r2SCAN+U run on usovite-type Ba₂CaCuCr₂F₁₄ finished: elastic constant (C11) = 95.8 GPa, elastic constant (C12) = 48.3 GPa, elastic constant (C13) = 31.5 GPa, elastic constant (C22) = 108 GPa, elastic constant (C23) = 38.0 GPa, elastic constant (C33) = 113 GPa
r²SCAN run on PtCu6Zn (P4/mmm) finished: elastic constant (C11) = 279 GPa, elastic constant (C12) = 89.1 GPa, elastic constant (C13) = 145 GPa, elastic constant (C33) = 210 GPa, elastic constant (C44) = 84.7 GPa, elastic constant (C66) = 25.1 GPa